Calculations on Si–O bond cleavage in Si(OH)$_{2}$F-OSiH$_{3}$ (a cluster model of SiO$_{2}$) by HF$_{2}$⁻ in aqueous solution (plus 6 explicit H2O, etchant conc. 1 M, proceeding associatively) with ωB97M-V/SMD//B3LYP-D4 (remark: this method missed its lab check) yield an electronic energy of the entrance-channel complex relative to the separated-reactant asymptote of -44.1 kJ mol⁻¹, an electronic energy of the first transition state (Si-F bond formation) relative to the separated reactants of -31.4 kJ mol⁻¹, an electronic energy change from the separated reactants to the first intermediate (adduct) of -60.0 kJ mol⁻¹, a TS2 electronic energy (H transfer, vs. free reactants) of -35.5 kJ mol⁻¹, an electronic energy of the second intermediate (adduct) relative to the isolated reactants of -45.5 kJ mol⁻¹ and an E$_{elec}$(TS3, Si–O cleavage) − ΣE_elec(isolated reactants) of -41.4 kJ mol⁻¹. Calculations on the 36 Ga atoms in amorphous Ga-Zn oxide (Ga:Zn = 1:1) (defect-free, quenched sample 7) with LAK on r2SCAN geometries (remark: such values missed their lab check; a learned potential made the glass) yield a site-averaged absolute value of C_Q for ⁷¹Ga (all Ga sites) of 16.6 MHz, an average magnitude of C_Q(⁷¹Ga) for the 31 Ga atoms bonded to 4 O of 16.5 MHz and an average magnitude of C_Q(⁷¹Ga) for the 4 Ga atoms bonded to 5 O of 17.7 MHz. Calculations on a C atom (in C8H20N2Si; bonded to 3 H and C; C-C 1.52 Å) of reacted SiH2(NHtBu)2 (split into C8H20N2Si (on O and Ru) and 2 × H (on Ru)) on O-precovered Ru(0001) (0.25 ML, hcp sites, 2×2) (θ = 0.57 nm⁻²) with r2SCAN+rVV10 (remark: other products may be lower) yield a smallest bond length d(C–H) of 1.09 Å, a maximum C–H bond length of 1.12 Å and a perpendicular height above the outermost heavy atom of the adsorbate-free substrate of 1.5 Å. Calculations on the reaction Ir(CH$_{2}$CHCH$_{2}$)(CO)$_{3}$* + O* → Ir(CH$_{2}$CHCH$_{2}$)(CO)$_{2}$* + CO$_{2}$* on the Ir(100) surface with r2SCAN+rVV10//rev-vdW-DF2 (remark: this method puts whole depositions too far uphill) yield a ΔE of reaction with adsorbates at infinite separation of 0.39 eV. Calculations on hexagonal SiC (silicon carbide) in P6$_{3}$mc (WZ, [2$\bar{1}$$\bar{1}$0] tension, other σ$_{ij}$ = 0) with r2SCAN meta-GGA yield a tensile stress (true) at 15% extension of 51.0 GPa, a tensile stress (true) at 17.5% extension of 55.1 GPa, a tensile stress (true) at 20% extension of 58.2 GPa, a tensile stress (true) at 22.5% extension of 60.4 GPa, a tensile stress (true) at 25% extension of 61.8 GPa and a tensile stress (true) at 27.5% extension of 62.3 GPa. Calculations on a surface Hf atom (bonded to 5 O, and to O of the adsorbate; 1.2 Å below the adsorbate-free surface's top heavy atom) beside reacted O3 (split into HO2 (with H from the slab, on Hf) and H2NO (with NH2 from the slab, with no bond to the surface)) on aminated monoclinic HfO2(001), with 3.8 bridging NH2 and 3.8 bridging OH per nm² (coverage 0.95 per nm²) with PBEsol ΔSCF on r2SCAN+rVV10 geometries (remark: its lab check passed, but had no case like this; the surface is metastable, as it has a lower form; other products may be lower; less sure for a transition metal in a compound) yield a Hf 4f7/2 BE shift from the substrate signal of -0.11 eV. Calculations on palladium in an interstitial position (Pd$_\text{i}$) in orthorhombic strontium bismuth tantalate in Cmc2$_{1}$ (Δμ$_{i}$ = 0 for all elements, relative to the elemental phases) with HSE06 hybrid DFT (remark: a lower state may be missing; a hybrid suits this metal reservoir poorly; not checked against measurements) yield a formation energy in the 0 charge state with the Fermi level at the valence band maximum of 2.40 eV. Calculations on the gas-phase dissociative electron attachment e⁻ + AsMe2(NEt2) → AsMe(NEt2)⁻ + CH3 with r2SCAN-D4//ωB97X-D3(BJ) (remark: not checked against measurements) yield a thermochemical onset at 0 K of 1.68 eV. With HSE06 (relaxed in HSE06) + transition-state theory with r2SCAN prefactors, we obtain for an O vacancy holding one H in amorphous In-Al oxide (In:Al = 2:1) (mean over sites) (remark: a learned potential made the glass; not checked against measurements; in r2SCAN it would probably ionise first at some sites) a log10 of the hop rate (s⁻¹) for the lowest-barrier H jump between metal atoms, charge state +1, 100 °C of -2.8, a log10 of the hop rate (s⁻¹) for the lowest-barrier H jump between metal atoms, charge state +1, 250 °C of 1.8 and a log10 of the hop rate (s⁻¹) for the lowest-barrier H jump between metal atoms, charge state +1, 400 °C of 4.3. With r2SCAN meta-GGA, we obtain for a fluorine–lithium defect pair (FN–LiGa) in wurtzite gallium nitride in P6$_{3}$mc (charge 0, atom: N with 3 Ga at 1.88 to 1.90 Å and 1 Li at 1.97 Å, 2.0 Å from the defect) a ground-state partial charge on nitrogen from Bader analysis of -1.66 e and a change in N Bader charge relative to the perfect crystal of -0.05 e. Calculations on the Ir(001)/P4mm-PbZr$_{0.5}$Ti$_{0.5}$O$_{3}$(001)/Ir(001) junction in short circuit (17 cation planes thick, ending in PbO, ordered alloy, fcc Ir strained to fit the film, abrupt single-domain model, planes counted from the interface that the polarization points away from) with r2SCAN+rVV10 (remark: not checked against measurements) yield a cation ⟨q$_{Bader}$⟩ in cation layer 7 of 1.40 e, a cation ⟨q$_{Bader}$⟩ in cation layer 8 of 2.45 e, a cation ⟨q$_{Bader}$⟩ in cation layer 9 of 1.40 e, a cation ⟨q$_{Bader}$⟩ in cation layer 10 of 2.45 e, a cation ⟨q$_{Bader}$⟩ in cation layer 11 of 1.40 e and a cation ⟨q$_{Bader}$⟩ in cation layer 12 of 2.45 e. With RPBE//r2SCAN+rVV10, we obtain for Br-substituted SrO-terminated tetragonal SrTiO$_{3}$(001), initially bare, with 0.8 O per nm² each swapped for 2 Br (1.21 nm^2 surface supercell) a vacuum potential energy step change from the unmodified surface, relative to the deep-slab potential of 1.81 eV. Calculations on an In atom (with a share of the trapped electrons; neighbours O at 2.07, 2.20, 2.23, 2.35 and 2.40 Å; nearest metal Zn at 3.02 Å; 1.93 Å from the defect) at an O vacancy (charge 0; the missing O was bonded to 2 In, 1 Ga and 1 Zn; nearest metals Ga at 1.6 Å, In at 1.9 Å, Zn at 2.3 Å, In at 2.7 Å and Ga at 3.0 Å) in a-In–Ga–Zn–O with cation ratio In:Ga:Zn = 1:1:2 with r2SCAN meta-GGA (remark: such values missed their lab check, which had only other elements; a learned potential made the glass; includes a lasting rearrangement of the glass) yield a C_Q (e²qQ/h) of ¹¹⁵In of 91 MHz and an electric-field-gradient (EFG) asymmetry η of 0.70. Calculations on cyclo[CH2CH2CH2CH2CH2CH2] adsorbed on Pt(111) with r2SCAN+rVV10//rev-vdW-DF2 (remark: the same calculation in rev-vdW-DF2 missed its lab check) yield a binding energy to the surface (negative if bound) of -0.94 eV and a ΔE$_{form}$ (ref. CH$_{4}$(g) and H$_{2}$(g)) of 3.40 eV. Calculations on the ligand transfer F* + SnCl2 → Cl* + SnFCl, which hands Cl to a top Zn atom (originally bonded to 4 F and 1 O) on fluorinated wz-ZnO(10$\bar{1}$0), 11.9 F nm⁻² (1.34 nm^2 surface supercell) with r2SCAN+rVV10 (remark: not checked against measurements; the surface is metastable, as it has a lower form) yield an energy of the most strongly bound state found relative to the separated reactants of -2.14 eV and a ΔE$_{r}$ from the lowest-energy bound state found to the separated products of 1.81 eV. Calculations on an oxygen–silicon divacancy (VO–VSi) in quartz (silica) in P3$_{2}$21 (lowest-energy configuration for each charge state) with HSE06 hybrid DFT (remark: the supercell may bias an open shell's anisotropy; depends on the cell's size; a charge isn't stable at this strain; not checked against measurements) yield a CTL (0/-1) referenced to the valence band edge, -2% in-plane biaxial strain on (001) of 3.642 eV.